Simulation summary

* monoclinic lead gallium fluoride PbGaF5 in C2/c: r²SCAN shifted to the HSE06 gap threshold energy for direct absorption of 1 per micrometer 6.61 eV, calculated offset of the absorption onset above the band gap 0.35 eV, threshold energy for direct absorption of 10 per micrometer 6.79 eV, α_dir(589 nm) 0.00 per μm, ideal PCE at 0.5 μm absorber thickness (direct transitions only) 0.0 %
* triclinic CH2N4 in P1: r²SCAN+rVV10 shifted to the HSE06 gap threshold energy for direct absorption of 1 per micrometer 7.01 eV, calculated offset of the absorption onset above the band gap 0.48 eV, threshold energy for direct absorption of 10 per micrometer 7.11 eV, α_dir(589 nm) 0.00 per μm, ideal PCE at 0.5 μm absorber thickness (direct transitions only) 0.0 %
* ghiaraite (CaCl2·4H2O): r²SCAN+rVV10 shifted to the HSE06 gap threshold energy for direct absorption of 1 per micrometer 6.89 eV, calculated offset of the absorption onset above the band gap 0.10 eV, threshold energy for direct absorption of 10 per micrometer 7.76 eV, α_dir(589 nm) 0.00 per μm, ideal PCE at 0.5 μm absorber thickness (direct transitions only) 0.0 %
* orthorhombic copper(II) tantalate in Imm2: r²SCAN shifted to the HSE06 gap threshold energy for direct absorption of 1 per micrometer 3.56 eV, calculated offset of the absorption onset above the band gap 0.03 eV, threshold energy for direct absorption of 10 per micrometer 3.83 eV, α_dir(589 nm) 0.00 per μm, ideal PCE at 0.5 μm absorber thickness (direct transitions only) 1.0 %
* R-manganese dioxide: r²SCAN+U shifted to the HSE06 gap threshold energy for direct absorption of 1 per micrometer 3.08 eV, calculated offset of the absorption onset above the band gap 0.04 eV, threshold energy for direct absorption of 10 per micrometer 3.65 eV, α_dir(589 nm) 0.00 per μm, ideal PCE at 0.5 μm absorber thickness (direct transitions only) 3.6 %
* trigonal rubidium magnesium nickel fluoride Rb3MgNi2F9 in P-3m1: r²SCAN+U shifted to the HSE06 gap threshold energy for direct absorption of 1 per micrometer 6.75 eV, calculated offset of the absorption onset above the band gap 0.35 eV, threshold energy for direct absorption of 10 per micrometer 6.93 eV, α_dir(589 nm) 0.00 per μm, ideal PCE at 0.5 μm absorber thickness (direct transitions only) 0.0 %
* hexagonal F3Li9Mg3O16P4 in P63: r²SCAN shifted to the HSE06 gap threshold energy for direct absorption of 1 per micrometer 8.58 eV, calculated offset of the absorption onset above the band gap 0.89 eV, threshold energy for direct absorption of 10 per micrometer 9.17 eV, α_dir(589 nm) 0.00 per μm, ideal PCE at 0.5 μm absorber thickness (direct transitions only) 0.0 %
* orthorhombic C5H4ClNO in Fdd2: r²SCAN+rVV10 shifted to the HSE06 gap threshold energy for direct absorption of 1 per micrometer 4.31 eV, calculated offset of the absorption onset above the band gap 0.06 eV, threshold energy for direct absorption of 10 per micrometer 4.40 eV, α_dir(589 nm) 0.00 per μm, ideal PCE at 0.5 μm absorber thickness (direct transitions only) 0.0 %
* triclinic B6O16Pb3Si2 in P-1: r²SCAN shifted to the HSE06 gap threshold energy for direct absorption of 1 per micrometer 5.33 eV, calculated offset of the absorption onset above the band gap 0.03 eV, threshold energy for direct absorption of 10 per micrometer 5.84 eV, α_dir(589 nm) 0.00 per μm, ideal PCE at 0.5 μm absorber thickness (direct transitions only) 0.0 %
* monoclinic BaK2O12S12 in P2/c: r²SCAN shifted to the HSE06 gap threshold energy for direct absorption of 1 per micrometer 4.02 eV, calculated offset of the absorption onset above the band gap 0.07 eV, threshold energy for direct absorption of 10 per micrometer 4.27 eV, α_dir(589 nm) 0.00 per μm, ideal PCE at 0.5 μm absorber thickness (direct transitions only) 0.0 %
* orthorhombic Na3OS3V in Cmc21: r²SCAN shifted to the HSE06 gap threshold energy for direct absorption of 1 per micrometer 2.97 eV, calculated offset of the absorption onset above the band gap 0.10 eV, threshold energy for direct absorption of 10 per micrometer 3.13 eV, α_dir(589 nm) 0.00 per μm, ideal PCE at 0.5 μm absorber thickness (direct transitions only) 4.8 %
* triclinic F19O5V6 in P1: r²SCAN+U+rVV10 shifted to the HSE06 gap threshold energy for direct absorption of 1 per micrometer 3.59 eV, calculated offset of the absorption onset above the band gap 0.08 eV, threshold energy for direct absorption of 10 per micrometer 5.25 eV, α_dir(589 nm) 0.00 per μm, ideal PCE at 0.5 μm absorber thickness (direct transitions only) 0.8 %
* monoclinic CHF2KO4S2 in P21/c: r²SCAN+rVV10 shifted to the HSE06 gap threshold energy for direct absorption of 1 per micrometer 6.71 eV, calculated offset of the absorption onset above the band gap 0.02 eV, threshold energy for direct absorption of 10 per micrometer 6.71 eV, α_dir(589 nm) 0.00 per μm, ideal PCE at 0.5 μm absorber thickness (direct transitions only) 0.0 %
* monoclinic AsCdCsO4 in P21/m: r²SCAN shifted to the HSE06 gap threshold energy for direct absorption of 1 per micrometer 4.82 eV, calculated offset of the absorption onset above the band gap 0.43 eV, threshold energy for direct absorption of 10 per micrometer 5.52 eV, α_dir(589 nm) 0.00 per μm, ideal PCE at 0.5 μm absorber thickness (direct transitions only) 0.0 %
* trigonal cesium calcium cadmium fluoride Cs3CaCd2F9 in P-3m1: r²SCAN shifted to the HSE06 gap threshold energy for direct absorption of 1 per micrometer 7.12 eV, calculated offset of the absorption onset above the band gap 0.55 eV, threshold energy for direct absorption of 10 per micrometer 7.73 eV, α_dir(589 nm) 0.00 per μm, ideal PCE at 0.5 μm absorber thickness (direct transitions only) 0.0 %
* rhombohedral strontium titanium oxide Sr2Ti7O16 in R-3: r²SCAN shifted to the HSE06 gap threshold energy for direct absorption of 1 per micrometer 4.29 eV, calculated offset of the absorption onset above the band gap 0.13 eV, threshold energy for direct absorption of 10 per micrometer 4.46 eV, α_dir(589 nm) 0.00 per μm, ideal PCE at 0.5 μm absorber thickness (direct transitions only) 0.0 %
* triclinic C17H10BrNO3 in P-1: r²SCAN+rVV10 shifted to the HSE06 gap threshold energy for direct absorption of 1 per micrometer 3.15 eV, calculated offset of the absorption onset above the band gap 0.07 eV, threshold energy for direct absorption of 10 per micrometer 3.18 eV, α_dir(589 nm) 0.00 per μm, ideal PCE at 0.5 μm absorber thickness (direct transitions only) 3.0 %
* rhombohedral potassium terbium oxide KTbO2 in R-3m: r²SCAN shifted to the HSE06 gap (remark: 4f levels left out) threshold energy for direct absorption of 1 per micrometer 5.64 eV, calculated offset of the absorption onset above the band gap 0.17 eV, threshold energy for direct absorption of 10 per micrometer 5.74 eV, α_dir(589 nm) 0.00 per μm, ideal PCE at 0.5 μm absorber thickness (direct transitions only) 0.0 %
* triclinic C30H48O2 in P-1: r²SCAN+rVV10 shifted to the HSE06 gap threshold energy for direct absorption of 1 per micrometer 3.85 eV, calculated offset of the absorption onset above the band gap 0.01 eV, threshold energy for direct absorption of 10 per micrometer 3.86 eV, α_dir(589 nm) 0.00 per μm, ideal PCE at 0.5 μm absorber thickness (direct transitions only) 0.2 %
* C13H9BrF3N in P21/m: r²SCAN+rVV10 shifted to the HSE06 gap threshold energy for direct absorption of 1 per micrometer 3.76 eV, calculated offset of the absorption onset above the band gap 0.09 eV, threshold energy for direct absorption of 10 per micrometer 4.01 eV, α_dir(589 nm) 0.00 per μm, ideal PCE at 0.5 μm absorber thickness (direct transitions only) 0.4 %
* triclinic copper(II) hexafluoroantimonate in P-1: r²SCAN+rVV10 shifted to the HSE06 gap threshold energy for direct absorption of 1 per micrometer 4.73 eV, calculated offset of the absorption onset above the band gap 0.01 eV, threshold energy for direct absorption of 10 per micrometer 7.67 eV, α_dir(589 nm) 0.00 per μm, ideal PCE at 0.5 μm absorber thickness (direct transitions only) 0.0 %
* orthorhombic strontium magnesium selenide Sr2MgSe3 in Pnma: r²SCAN+rVV10 shifted to the HSE06 gap threshold energy for direct absorption of 1 per micrometer 3.54 eV, calculated offset of the absorption onset above the band gap 0.44 eV, threshold energy for direct absorption of 10 per micrometer 4.12 eV, α_dir(589 nm) 0.00 per μm, ideal PCE at 0.5 μm absorber thickness (direct transitions only) 1.0 %
* K3LaTe2O9 in P63/mmc: r²SCAN shifted to the HSE06 gap threshold energy for direct absorption of 1 per micrometer 5.72 eV, calculated offset of the absorption onset above the band gap 0.97 eV, threshold energy for direct absorption of 10 per micrometer 6.08 eV, α_dir(589 nm) 0.00 per μm, ideal PCE at 0.5 μm absorber thickness (direct transitions only) 0.0 %
* monoclinic C4H5CdClN2O3 in P21/c: r²SCAN+rVV10 shifted to the HSE06 gap threshold energy for direct absorption of 1 per micrometer 5.36 eV, calculated offset of the absorption onset above the band gap 0.01 eV, threshold energy for direct absorption of 10 per micrometer 5.37 eV, α_dir(589 nm) 0.00 per μm, ideal PCE at 0.5 μm absorber thickness (direct transitions only) 0.0 %
* monoclinic C19H16BrNO in P21: r²SCAN+rVV10 shifted to the HSE06 gap threshold energy for direct absorption of 1 per micrometer 2.90 eV, calculated offset of the absorption onset above the band gap 0.04 eV, threshold energy for direct absorption of 10 per micrometer 4.21 eV, α_dir(589 nm) 0.00 per μm, ideal PCE at 0.5 μm absorber thickness (direct transitions only) 3.4 %
* monoclinic cesium strontium protactinium selenide Cs3Sr2PaSe6 in C2/m: r²SCAN+rVV10 shifted to the HSE06 gap threshold energy for direct absorption of 1 per micrometer 3.24 eV, calculated offset of the absorption onset above the band gap 0.25 eV, threshold energy for direct absorption of 10 per micrometer 3.31 eV, α_dir(589 nm) 0.00 per μm, ideal PCE at 0.5 μm absorber thickness (direct transitions only) 3.2 %
* Cs2VOF4·H2O in C2/c: r²SCAN+U shifted to the HSE06 gap threshold energy for direct absorption of 1 per micrometer 6.84 eV, calculated offset of the absorption onset above the band gap 2.65 eV, threshold energy for direct absorption of 10 per micrometer 6.89 eV, α_dir(589 nm) 0.00 per μm, ideal PCE at 0.5 μm absorber thickness (direct transitions only) 0.0 %
* hexagonal Ba6Cl2EuF12 in P-6: r²SCAN shifted to the HSE06 gap threshold energy for direct absorption of 1 per micrometer 4.47 eV, calculated offset of the absorption onset above the band gap 1.16 eV, threshold energy for direct absorption of 10 per micrometer 9.71 eV, α_dir(589 nm) 0.00 per μm, ideal PCE at 0.5 μm absorber thickness (direct transitions only) 0.3 %
* tetragonal calcium chloride in P42/mnm: r²SCAN+rVV10 shifted to the HSE06 gap threshold energy for direct absorption of 1 per micrometer 7.43 eV, calculated offset of the absorption onset above the band gap 0.51 eV, threshold energy for direct absorption of 10 per micrometer 7.80 eV, α_dir(589 nm) 0.00 per μm, ideal PCE at 0.5 μm absorber thickness (direct transitions only) 0.0 %
* monoclinic C7H13BCl3NTi in P21: r²SCAN+rVV10 shifted to the HSE06 gap threshold energy for direct absorption of 1 per micrometer 3.01 eV, calculated offset of the absorption onset above the band gap 0.02 eV, threshold energy for direct absorption of 10 per micrometer 4.18 eV, α_dir(589 nm) 0.00 per μm, ideal PCE at 0.5 μm absorber thickness (direct transitions only) 3.6 %
* rhombohedral potassium terbium yttrium sulfide K4Tb3YS8 in R-3m: r²SCAN+rVV10 shifted to the HSE06 gap (remark: 4f levels left out) threshold energy for direct absorption of 1 per micrometer 3.86 eV, calculated offset of the absorption onset above the band gap 0.65 eV, threshold energy for direct absorption of 10 per micrometer 3.95 eV, α_dir(589 nm) 0.00 per μm, ideal PCE at 0.5 μm absorber thickness (direct transitions only) 0.2 %
* triclinic C5H9CuNO5 in P-1: r²SCAN+rVV10 shifted to the HSE06 gap threshold energy for direct absorption of 1 per micrometer 4.16 eV, calculated offset of the absorption onset above the band gap 0.51 eV, threshold energy for direct absorption of 10 per micrometer 4.20 eV, α_dir(589 nm) 0.00 per μm, ideal PCE at 0.5 μm absorber thickness (direct transitions only) 0.1 %